First-principles data

According to PBE0-D3(BJ), gaseous SiMe3(CH2SiMe3) has a molecular dipole moment of 0.15 D, a HOMO eigenvalue of -7.72 eV, a calculated HOMO-LUMO energy gap of 7.41 eV, a zero-point vibrational correction of 654.0 kJ mol⁻¹, a standard-state entropy at 298 K of 516 J/(mol K) and a calculated harmonic wavenumber of the strongest IR absorption band of 858 cm-1.
According to PBE0-D3(BJ), gaseous CoCl2(thf) (thf: tetrahydrofuran) has a molecular dipole moment of 6.88 D, a HOMO eigenvalue of -7.54 eV, a calculated HOMO-LUMO energy gap of 4.99 eV, a zero-point vibrational correction of 318.7 kJ mol⁻¹, a standard-state entropy at 298 K of 445 J/(mol K) and a calculated harmonic wavenumber of the strongest IR absorption band of 909 cm-1.
According to ωB97M-V without VV10//ωB97X-D3(BJ), gaseous W(OH)4 (name: tetrahydroxotungsten) has an electric dipole moment of 0.04 D.
According to scalar-relativistic r²SCAN, an isolated pair of neutral In and Hf atoms (lowest electronic state found, positive if the Hf end is positive) has a dipole moment μ at an interatomic distance of 2.6 Å of 0.92 D.
At the scalar-relativistic r²SCAN level, the isolated neutral Kr–Hf diatomic system (μ < 0 if Hf is δ−, lowest-energy electronic solution found) shows a dipole moment μ at an interatomic distance of 2.4 Å of -3.08 D, a dipole moment μ at an interatomic distance of 2.6 Å of -2.45 D, a dipole moment μ at an interatomic distance of 2.8 Å of -2.06 D, a dipole moment μ at an interatomic distance of 3 Å of -1.64 D, a dipole moment μ at an interatomic distance of 3.25 Å of -1.16 D and a dipole moment μ at an interatomic distance of 3.5 Å of -0.77 D.
According to ωB97M-V without VV10//ωB97X-D3(BJ), gaseous ZnMe(NEtMe) (name: (ethylmethylamido)(methyl)zinc) has an electric dipole moment of 0.24 D.
According to PBE0-D3(BJ), gaseous AlH3(PMe3) has a molecular dipole moment of 5.96 D, a HOMO eigenvalue of -7.36 eV, a calculated HOMO-LUMO energy gap of 6.85 eV, a zero-point vibrational correction of 351.5 kJ mol⁻¹, a standard-state entropy at 298 K of 390 J/(mol K) and a calculated harmonic wavenumber of the strongest IR absorption band of 708 cm-1.
At the scalar-relativistic r²SCAN level, the isolated neutral Si–Cs diatomic system (μ < 0 if Cs is δ−, lowest-energy electronic solution found) shows a dipole moment μ at an interatomic distance of 2 Å of 6.00 D, a dipole moment μ at an interatomic distance of 2.2 Å of 6.44 D, a dipole moment μ at an interatomic distance of 2.4 Å of 5.44 D, a dipole moment μ at an interatomic distance of 2.6 Å of 6.82 D and a dipole moment μ at an interatomic distance of 2.8 Å of 7.96 D.
According to ωB97M-V without VV10//ωB97X-D3(BJ), gaseous MoCl5(OMe2) (name: pentachloro(dimethyl ether)molybdenum) has an electric dipole moment of 4.74 D.
According to PBE0-D3(BJ), gaseous BaF2 has a molecular dipole moment of 6.60 D, a HOMO eigenvalue of -8.32 eV, a calculated HOMO-LUMO energy gap of 7.00 eV, a zero-point vibrational correction of 5.8 kJ mol⁻¹, a standard-state entropy at 298 K of 293 J/(mol K) and a calculated harmonic wavenumber of the strongest IR absorption band of 428 cm-1.
At the scalar-relativistic r²SCAN level, the isolated neutral Cl–Ir diatomic system (μ < 0 if Ir is δ−, lowest-energy electronic solution found) shows a dipole moment μ at an interatomic distance of 0.3 Å of -4.56 D, a dipole moment μ at an interatomic distance of 0.35 Å of -2.98 D, a dipole moment μ at an interatomic distance of 0.4 Å of -2.37 D, a dipole moment μ at an interatomic distance of 0.45 Å of -2.11 D, a dipole moment μ at an interatomic distance of 0.5 Å of -1.73 D and a dipole moment μ at an interatomic distance of 0.6 Å of -0.45 D.
At the PBE0-D3(BJ) level, gaseous Ti(SiMe3)Cl3 shows a molecular dipole moment of 1.92 D, a HOMO eigenvalue of -7.07 eV, a calculated HOMO-LUMO energy gap of 4.30 eV, a zero-point vibrational correction of 303.1 kJ mol⁻¹, a standard-state entropy at 298 K of 492 J/(mol K) and a calculated harmonic wavenumber of the strongest IR absorption band of 853 cm-1.
At the ωB97X-D3(BJ) level, gaseous Hf(OSiH2OSiH2OSiH2OSiH2Cl)Cl3 shows an electric dipole moment of 3.76 D.
According to ωB97M-V without VV10//ωB97X-D3(BJ), gaseous MgCl(OSiMe3) (name: chloro(trimethylsiloxo)magnesium) has an electric dipole moment of 0.98 D.
At the ωB97M-V without VV10//ωB97X-D3(BJ) level, gaseous V(O)H2 (name: dihydridooxovanadium) shows an electric dipole moment of 3.98 D.
At the PBE0-D3(BJ) level, gaseous MoF5(NiPr2) shows a molecular dipole moment of 6.75 D, a HOMO eigenvalue of -8.18 eV, a calculated HOMO-LUMO energy gap of 3.84 eV, a zero-point vibrational correction of 546.2 kJ mol⁻¹, a standard-state entropy at 298 K of 538 J/(mol K) and a calculated harmonic wavenumber of the strongest IR absorption band of 695 cm-1.